Computed values

- double perovskite Sr2YTaO6: DFT-PBEsol (remark: doubtful) hole conductivity effective mass (directional harmonic mean) 3.642 m₀